Computed values

Task: estimate the HSE06 result for an N dangling bond (back-bonded to two Si atoms) with added H near the Si3N4/Si(001) interface (4.2 Å deep in a-Si3N4, measured from interface 2) (remark: one site in one model; a lower structure may be missing; not checked against measurements).
Answer: passivation reaction energy (negative if exothermic) exchanging atoms with H2 molecules (Fermi level at mid-gap of Si) -1.65 eV

Task: estimate the HSE06 + Boltzmann transport with a constant relaxation time result for Nb3Au2 (I4/mmm) (relaxed using the r2SCAN functional) (remark: the same calculation in r2SCAN missed its lab check on Hall coefficients for a constant mean free path).
Answer: ordinary weak-field Hall coefficient at 295 K (negative if electron-like) (field along a) 0.332 ×10⁻¹⁰ m³/C, ordinary weak-field Hall coefficient at 295 K (negative if electron-like) (field along c) 1.93 ×10⁻¹⁰ m³/C and ordinary weak-field Hall coefficient at 295 K (negative if electron-like) (averaged over directions) 0.863 ×10⁻¹⁰ m³/C

Task: estimate the HSE06 result for Zn on Ta's site in ferroelectric LiTaO3 (R3c) (with the pure elements as reservoirs) (remark: a hybrid suits this metal reservoir poorly; not checked against measurements).
Answer: formation energy with Fermi level in mid gap 8.05 eV, most stable charge with Fermi level in mid gap -3 e and formation energy with Fermi level at valence band top (charge -3) 16.28 eV

Task: estimate the r2SCAN (VASP) result for C on P's site at the intrinsic stacking fault on (111) in GaP (F-43m) (charge -1).
Answer: Bader charge of C (on the site nearest the fault plane) -1.3 e, shortest C-Ga distance (on the site nearest the fault plane) 2.038 Å, displacement of C off its site (on the site nearest the fault plane) 0.00 Å, Bader charge of C (far from the fault) -1.3 e, shortest C-Ga distance (far from the fault) 2.037 Å and displacement of C off its site (far from the fault) 0.00 Å

Q: What does r2SCAN+rVV10 give for one Kr atom in a-SiC:H with 42 at.% H (modeled as Si40C44H60) (in a ring of 9 Si and 9 C atoms at the bottleneck of a single cell, with a closest contact of 2.16 Å (Kr–H), centered 1.42 Å from the nearest atom in the unperturbed amorphous structure) (remark: the glass is a bond-switching model)?
A: The length of the hop over the barrier is 6.4 Å, the largest net move of an atom of the glass in the hop over the barrier is 2.3 Å, the barrier of that single hop from its shallower side (at coarser settings) is 1.81 eV and the barrier of that single hop from its deeper side (at coarser settings) is 3.15 eV.

Q: What does rev-vdW-DF2 give for CH3C(CH2)OH adsorbed on Si-terminated MnP-type RhSi(011) (axes b < a < c)?
A: The zero-point energy change on adsorption is 0 eV, the net Bader charge on the adsorbate is -0.04 e, the work function change on adsorption (one adsorbate per 1.58 nm²) is -0.64 eV and the highest harmonic wavenumber of the adsorbate is 3093 cm-1.

Q: What does ωB97M-V//ωB97X-D3(BJ) give for Cl⁻ formation from gas-phase BiOCl⁻ by neutral loss of BiO (remark: not checked against measurements)?
A: The dissociation energy at 0 K is 1.42 eV.

Task: estimate the r2SCAN+rVV10 result for the 4-formula-unit SrTiO3 perovskite supercell with 1 La substituted for Sr and 1 Al for Ti (lowest-energy configuration found, (111) film under -2% biaxial strain, space group P1) (remark: not checked against measurements; for one orientation of the dopants).
Answer: mean bond length of Al 1.899 Å, shortest bond of Al 1.890 Å, effective coordination number of Al 6, largest displacement of Al from its ideal site 0.00 Å and largest displacement of O from its ideal site 0.35 Å